Task: estimate the DFT (r2SCAN) result for rhombohedral CaS2O6 [R-3].
Answer: total magnetic moment per atom 0.00 Bohr magnetons per atom

Q: What does DFT (r2SCAN) give for orthorhombic ZrBeSi [Pnma]?
A: The V/N is 14.3 Å^3/atom.

Q: What does DFT (r2SCAN) give for monoclinic Be2MnO3 [Cc]?
A: The site magnetic moment (max.) is 3.87 Bohr magnetons and the energetic preference for ferromagnetism over the lowest-lying alternative ordering is -163 meV per magnetic atom.

Task: estimate the DFT (r2SCAN) result for hexagonal Ba3VN3 [P6_3/m].
Answer: total magnetic moment per atom 0.14 Bohr magnetons per atom